Simulation summary

compound, space group, case, functional, remark, result
clean (110) surface of tungsten, -, "C atom (bonded to H, 2 C and Ru; C-C 1.44 to 1.51 Å, C-Ru 2.15 Å; one of 2 alike) of intact adsorbed (benzene)(1,3-cyclohexadiene)ruthenium, surface concentration Γ = 0.88 nm⁻²", r2SCAN+rVV10, "partly dissociated, with a bond stretched by over 18%", "bond distance R(C–H) 1.09 Å; height along the surface normal, measured from the adsorbate-free slab's topmost heavy atom 3.6 Å"
cubic scandium oxide, #206, Si_{i}, r2SCAN with HSE06 band edges, a lower state may be missing; a charge may not be stable; such peaks were too low in GaN, emission maximum assuming radiative hole capture by a center of charge +1 3.47 eV
perovskite-phase BaZrO3 with 1 barium substituted for zirconium and 1 oxygen vacancy for every 8 formula units, -, "most favorable arrangement found, cell and ions relaxed, space group P1, referred to pseudo-cubic axes a ≤ b ≤ c", LDA, the same calculation in PBEsol on the r2SCAN+rVV10 structure missed its lab check, aa component of the electronic dielectric tensor 4.84; clamped-ion permittivity along the b axis 4.88; optical dielectric constant along the c axis 4.89
"monoclinic HfO2 (P21/c) alloyed with Sc and V at 6.25% and 6.25% of the metal sites, respectively", -, "relaxed lattice parameters and positions (zero stress), one Hf28Sc2V2O64 SQS, no configurational averaging", r2SCAN+rVV10, -, effective number of nearest neighbors of O 3.2; average bond length of O 2.093 Å
non-crystalline Ga-Zn oxide of metal composition Ga:Zn = 5:1, -, "Ga atom (bonded to 4 O; 3.32 Å from the defect) at an O vacancy holding one H (charge -1; as H on metal; the missing O was bonded to 3 Ga; nearest metals Ga at 1.5 Å, Ga at 1.5 Å, Ga at 1.8 Å, Ga at 3.3 Å and Ga at 3.5 Å)", r²SCAN, "not checked against measurements; a learned potential made the glass; metals trap two of the electrons; without the cell's charged background, about 0.2 eV higher per unit of positive charge; with the core hole its sign may differ", "initial-state chemical shift of the Ga 1s binding energy from its mean in the defect-free film 0.14 eV; Ga 1s binding energy shift without final-state effects, relative to the same atom in the absence of the defect -0.04 eV"
non-crystalline Ga-Zn oxide of metal composition Ga:Zn = 1:2, -, "O atom (bonded to 3 Zn; 2.75 Å from the defect) at an O vacancy with one H 3.8 Å away (charge -1; as H on metal; the missing O was bonded to 2 Ga and 1 Zn; the metals nearest to the vacant site are Zn at 1.7 Å, Ga at 1.8 Å, Zn at 2.1 Å, Zn at 2.4 Å and Zn at 2.8 Å)", HSE06 on r2SCAN geometries, "such values missed their lab check; a learned potential made the glass; metals trap two of the electrons, and in HSE06 such forms are almost never as stable as charge +1", electric quadrupole coupling constant C_Q of the O-17 nucleus 5.44 MHz
a-HfO2 with OH coverage of 6.7 nm⁻², -, "C atom (in a molecule with no bond to the surface; bonded to 3 H and S) of intact adsorbed MeSO3H, surface concentration Γ = 0.84 nm⁻²", HSE06 ΔSCF on r2SCAN+rVV10 geometries, "its lab check passed, but had no case like this; one small patch, and a learned potential made the glass; at best metastable, as a reacted form is lower", "C 1s binding energy (referenced to the vacuum level of the adsorbate-free surface, calibrated to one measured line) 290.41 eV"
thermal ALD of Ir on Ir(100) using Ir(EtCp)(COD) and O2, -, "doses: 10 Pa for 2 s then 100 Pa for 10 s, with 5 s purges, cod: 1,5-cyclooctadiene", a mean-field microkinetic model on optB88-vdW//rev-vdW-DF2 (worse than guessing on published processes), "this model missed its lab check; the model has no sink for the precursor's carbon, so any that stays limits growth; no sign that the precursor is stable; near this end, the outcome rests on a by-product's vapour pressure, which is very unsure; near this end, etching may be this functional's error", ALD window upper limit (scan range 50–400 °C) 375 °C
bare TiO2(110) in the rutile structure, -, "ordered monolayer of the phosphonic acid C12H24F3O3P (R-PO(OH)2 → RPO3H* + H*, R = 12,12,12-trifluorododecyl, H* on a surface anion)", BEEF-vdW on rev-vdW-DF2 geometries, "not checked against measurements; sensitive to the slab's thickness; a small difference, which magnifies errors; at one density or more, not every molecule is bonded to the surface; at one density or more, protons moved, so the layer isn't quite the equation's product", reaction energy per additional molecule as coverage goes from 3.49 to 3.92 nm⁻² (negative if favourable) -1.2 eV
amorphous indium gallium zinc oxide with an atomic ratio of In:Ga:Zn = 2:1:2, -, "Zn atom (bonded to 4 O; 3.44 Å from the defect) at an O vacancy with one H 2.9 Å away (charge -1; as H on metal; the missing O was bonded to 2 Ga and 1 Zn; the metals nearest to the vacant site are In at 2.1 Å, In at 2.1 Å, Zn at 2.2 Å, Zn at 3.3 Å and Ga at 3.4 Å)", r²SCAN, "such values missed their lab check; a learned potential made the glass; it may ionize in a larger cell; metals trap two of the electrons, and in HSE06 such forms are almost never as stable as charge +1; includes a lasting rearrangement of the glass", zinc-67 quadrupolar coupling C_Q 35.2 MHz; asymmetry ηQ of the quadrupole coupling tensor 0.20
gaseous ReO3F, -, name: fluorotrioxorhenium, G0W0@ωB97X-D3(BJ)//ωB97X-D3(BJ), not checked against measurements, "vertical ionization energy from occupied level 7 (counted from the HOMO, degenerate levels as one) 17.5 eV; vertical ionization energy from occupied level 8 (counted from the HOMO, degenerate levels as one) 18.4 eV; vertical ionization energy from occupied level 9 (counted from the HOMO, degenerate levels as one) 30.2 eV; vertical ionization energy from occupied level 10 (counted from the HOMO, degenerate levels as one) 38.0 eV"
zinc blende gallium arsenide, #216, "(Be_{Ga} + V_{As}) complex, charge +1, spin 1/2, about Cs symmetry, nucleus: As with 4 Ga at 2.45 to 2.46 Å, 6.19 Å from the atom with the most spin", DD-PBE0 on HSE06 geometries, this charge is never the stable one; the isotropic part lacks core polarization, "Fermi contact hyperfine constant of ⁷⁵As 28.2 MHz; b(⁷⁵As) (anisotropic hf term, A∥ = a + 2b) 4.45 MHz"
zinc blende Zn0.67Mg0.33O with La on 4.17% of the cation sites and compensating vacancies on 2.08% of the cation sites, -, "stress-free, one quasi-random Zn29Mg16La2O48 cell", PBEsol, not checked against measurements, energy above the wurtzite phase 36.5 meV per formula unit
underdense amorphous InGaZnO4 of density 5.24 g/cm³, -, metal with a share of the trapped electrons at interstitial H (charge -1; with two electrons trapped on metals), HSE06 on r2SCAN geometries, "such values missed their lab check, which had only other elements; a learned potential made the glass; some sites may ionize in a larger cell; some sites aren't minima in HSE06; most sites include a lasting rearrangement of the glass; most sites are probably less stable than at charge +1", "¹¹⁵In C_Q magnitude (mean of 37 In sites) 322 MHz; magnitude of the ¹¹⁵In NQCC C_Q, lowest of 37 In-occupied sites 110 MHz; maximum magnitude of the ¹¹⁵In quadrupolar coupling constant C_Q over 37 In sites 497 MHz; standard deviation (1σ) of the magnitude of the ¹¹⁵In quadrupolar coupling constant C_Q over 37 In sites 94 MHz; average absolute ¹¹⁵In quadrupole coupling constant C_Q for the 14 sites where In is bonded to 4 O 304 MHz"
"Cu-doped ZnSe (F-43m, 6.9×10²⁰ cm⁻³, 3.12% of Zn sites substituted)", -, "neutral dopants in a periodic supercell, undoped r2SCAN lattice parameters, without SOC", r²SCAN, not checked against measurements; its carriers are neither clearly free nor bound, doping-induced conduction band edge shift (aligned at the host cores) 0.042 eV; unfolded weight at the conduction band edge Ec 100 %; CBM weight on Cu 0.9 %; CB edge exchange splitting (minority spin minus majority spin) 0.004 eV
amorphous indium gallium zinc oxide with an atomic ratio of In:Ga:Zn = 4:1:1, -, "In atom (with a share of the trapped electrons; neighbours O at 2.10, 2.12, 2.17 and 2.63 Å; nearest metal In at 2.95 Å; 3.96 Å from the defect) at interstitial H (charge -1; as a hydroxyl; nearest metals In at 2.5 Å, In at 2.7 Å, In at 2.8 Å, In at 3.2 Å and In at 3.3 Å)", r²SCAN, "not checked against measurements; a learned potential made the glass; metals trap two of the electrons, and in HSE06 such forms are almost never as stable as charge +1; includes a lasting rearrangement of the glass; without the cell's charged background, about 0.2 eV higher per unit of positive charge; with the core hole its sign may differ", "initial-state chemical shift of the In 1s binding energy from its mean in the defect-free film 0.29 eV; In 1s binding energy shift without final-state effects, relative to the same atom in the absence of the defect 0.60 eV"